Simulation summary

formula  space group  theory  volume per atom [A^3/atom]
TlGdMo₂O₈  P3̄m1, no. 164  r2SCAN  20
NdSmGeI₂  P3m1, no. 156  r2SCAN+rVV10  35
K₃Pr₂ErTe₆  C2/m, no. 12  r2SCAN+rVV10  36
Y₃Fe₇Si₂  R3̄m, no. 166  r2SCAN  16
Mg3InSe4  P-43m  r2SCAN+rVV10  28
CmSeI  Pmmn, no. 59  r2SCAN+rVV10  37
RbLi2SeCl  I4mm  r2SCAN+rVV10  24
Sc₂HfRu₃Si₃  Amm2, no. 38  r2SCAN  15
WMoB2  I-4m2  r2SCAN  10
C₇H₄S₃  C2/c, no. 15  r2SCAN+rVV10  13
Sr₂LuSbO₆  C2/m, no. 12  r2SCAN  14
Sc₂Ni₃Sn₂  R3m, no. 160  r2SCAN  17